Calculated properties

r2SCAN predicts that Co2 La3 Mg3 in C2/m has a total magnetic moment per atom of 0.00 μB/atom.

r2SCAN predicts that Al1 Ga4 Mg1 in P6/mmm has a Ga 4s projected DOS at the Fermi level (states/eV per Ga atom) of 0.088, a Ga 4p projected DOS at the Fermi level (states/eV per Ga atom) of 0.28 and an Al 3p projected DOS at the Fermi level (states/eV per Al atom) of 0.20.